rhombohedral CsEr6CI12 (#148), at 300 K | r2SCAN+rVV10 | lattice thermal conductivity (a) 0.50 W/(m K) | lattice thermal conductivity (b) 0.50 W/(m K) | lattice thermal conductivity (c) 0.61 W/(m K)
monoclinic Ba2YSe3 (#12), at 600 K | r2SCAN+rVV10 (remark: metallic, and in good metals electrons carry most of the heat; the lattice part leaves out scattering by electrons, so may be too high) | lattice thermal conductivity 2.7 W/(m K) | isotopically pure lattice thermal conductivity 2.7 W/(m K) | lattice thermal conductivity in 100 nm grains 2.1 W/(m K) | lattice thermal diffusivity 2.1 mm²/s | isochoric heat capacity 1.33 MJ/(m³ K) | heat capacity weighted anharmonic linewidth percent of frequency 2.4
monoclinic MnSc2CrO6 (#14), at 300 K | r2SCAN+U | lattice thermal conductivity (a) 7.7 W/(m K) | lattice thermal conductivity (b) 9.6 W/(m K) | lattice thermal conductivity (c) 5.8 W/(m K)
tetragonal ordered Cs0.5Rb0.5CaBi (#99), at 600 K | r2SCAN+rVV10 | lattice thermal conductivity (a) 0.81 W/(m K) | lattice thermal conductivity (b) 0.81 W/(m K) | lattice thermal conductivity (c) 0.33 W/(m K)
trigonal Hf2N2Se (#164), at 300 K | r2SCAN | lattice thermal conductivity (a) 19 W/(m K) | lattice thermal conductivity (b) 19 W/(m K) | lattice thermal conductivity (c) 7.8 W/(m K)
orthorhombic barium metaniobate (#55), at 300 K | r2SCAN | lattice thermal conductivity (a) 2.3 W/(m K) | lattice thermal conductivity (b) 1.8 W/(m K) | lattice thermal conductivity (c) 6.8 W/(m K)
AgHg2GaS4 (I-42m), at 300 K | r2SCAN | lattice thermal conductivity (a) 0.43 W/(m K) | lattice thermal conductivity (b) 0.43 W/(m K) | lattice thermal conductivity (c) 0.29 W/(m K)
orthorhombic BaGeSe3 (#64), at 300 K | r2SCAN+rVV10 | lattice thermal conductivity (a) 0.76 W/(m K) | lattice thermal conductivity (b) 0.60 W/(m K) | lattice thermal conductivity (c) 0.60 W/(m K)
orthorhombic Al5Sb3Te3 (#25), at 300 K | r2SCAN+rVV10 | lattice thermal conductivity (a) 13 W/(m K) | lattice thermal conductivity (b) 5.2 W/(m K) | lattice thermal conductivity (c) 6.7 W/(m K)
orthorhombic CuGaSeS (#24), at 300 K | r2SCAN | lattice thermal conductivity (a) 6.8 W/(m K) | lattice thermal conductivity (b) 7.2 W/(m K) | lattice thermal conductivity (c) 7.1 W/(m K)
monoclinic Cu2(AsO4)Cl (#11), at 600 K | r2SCAN | lattice thermal conductivity 1.7 W/(m K) | isotopically pure lattice thermal conductivity 1.7 W/(m K) | lattice thermal conductivity in 100 nm grains 1.5 W/(m K) | lattice thermal diffusivity 0.63 mm²/s | isochoric heat capacity 2.74 MJ/(m³ K) | heat capacity weighted anharmonic linewidth percent of frequency 7.8
PtAsS4 (C2/m), at 300 K | r2SCAN+rVV10 (remark: metallic, and in good metals electrons carry most of the heat; the lattice part leaves out scattering by electrons, so may be too high) | lattice thermal conductivity (a) 1.5 W/(m K) | lattice thermal conductivity (b) 8.9 W/(m K) | lattice thermal conductivity (c) 12 W/(m K)
Cu2NiSiO5 (C2/m), at 300 K | r2SCAN+U | lattice thermal conductivity 5.2 W/(m K) | isotopically pure lattice thermal conductivity 5.2 W/(m K) | lattice thermal conductivity in 100 nm grains 3.2 W/(m K) | lattice thermal diffusivity 1.9 mm²/s | isochoric heat capacity 2.67 MJ/(m³ K) | heat capacity weighted anharmonic linewidth percent of frequency 2.9
monoclinic BiAsO3 (#14), at 300 K | r2SCAN+rVV10 | lattice thermal conductivity (a) 2.8 W/(m K) | lattice thermal conductivity (b) 1.5 W/(m K) | lattice thermal conductivity (c) 2.4 W/(m K)
monoclinic AlTeS3 (#14), at 300 K | r2SCAN+rVV10 | lattice thermal conductivity 1.1 W/(m K) | isotopically pure lattice thermal conductivity 1.1 W/(m K) | lattice thermal conductivity in 100 nm grains 0.92 W/(m K) | lattice thermal diffusivity 0.73 mm²/s | isochoric heat capacity 1.46 MJ/(m³ K) | heat capacity weighted anharmonic linewidth percent of frequency 2.1
rhombohedral RbTbSe2 (#166), at 300 K | r2SCAN+rVV10 | lattice thermal conductivity 3.4 W/(m K) | isotopically pure lattice thermal conductivity 3.4 W/(m K) | lattice thermal conductivity in 100 nm grains 2.6 W/(m K) | lattice thermal diffusivity 2.6 mm²/s | isochoric heat capacity 1.33 MJ/(m³ K) | heat capacity weighted anharmonic linewidth percent of frequency 1.2